DFT results

## BaSrSi2N4 in Pbcm
DFT-HSE06 results
computed least direct gap: 4.05 eV

## monoclinic In6Se7 in P2_1/m, (101) surface
r2SCAN+rVV10 results
surface energy: 0.42 J/m2

## BiNiO3 in R3c
r2SCAN+U results
volume: 11.6 Å³/atom

## cubic Bi3Cu3O11 in Pn-3
DFT-r2SCAN results
net magnetic moment: 0.24 μB/atom

## monoclinic KMg3Pd(AsO4)3 in C2/c
DFT-HSE06 results
computed band gap: 3.23 eV

## RbTa8C4Se8 in P-3m1, (0001) surface, slab: large
BEEF-vdW, on RPBE's structures results
adsorption energy of O by BEEF-vdW: 2.12 eV

## Tl2ReTc3O16 in P-1, (100) surface
r2SCAN+rVV10 results
semilocal electron affinity: 6.24 eV

## monoclinic Nd2GeO4 in C2/m
DFT-r2SCAN results
bulk modulus: 114 GPa